DFT results

NaC2O3N2H3 (P2_1/m, no. 11) | r²SCAN | Na-projected ⟨ωph⟩ 179 1/cm | C-projected ⟨ωph⟩ 852 1/cm | O-projected ⟨ωph⟩ 450 1/cm | N-projected ⟨ωph⟩ 773 1/cm | H-projected ⟨ωph⟩ 1700 1/cm
Ba3P4 (Fdd2, no. 43) | r2SCAN+rVV10 | Ba-projected ⟨ωph⟩ 87 1/cm | P-projected ⟨ωph⟩ 225 1/cm